Calculated properties

With DFT-r2SCAN, we obtain for Sc2Hf2Zr5 (C2/m) a quadrupole coupling size (Hf) of 436 MHz and a highest NQR line (Hf) of 87.6 MHz.